DFT results

Task: estimate the r2SCAN+D3 result for CsCl-type TmCd.
Answer: formation energy -0.4 eV/atom